First-principles data

Pb₃Sn₂S₂Se₃ [R-3m, no. 166], (10-10) plane strained biaxially by +3%, remaining dimensions unchanged | PBE | energy relative to the unstrained cell: 16.57 meV/atom | mean in-plane stress, positive in tension: 2.986 GPa
NiSb2 [Pnnm], -1% biaxial strain in the (010) plane | PET-MAD-S 1.6 (machine-learned potential) | energy relative to the unstrained cell: 2.166 meV/atom | mean in-plane stress, positive in tension: -1.637 GPa
In2PAs [P3m1], +3% biaxial strain in the (0001) plane, other dimensions held | PBEsol | energy relative to the unstrained cell: 20.27 meV/atom | mean in-plane stress, positive in tension: 3.770 GPa
GeSi11C2 [R3m], -1.2% biaxial strain in the (0001) plane | PET-OMat-S (machine-learned potential) | energy relative to the unstrained cell: 2.894 meV/atom | mean in-plane stress, positive in tension: -2.224 GPa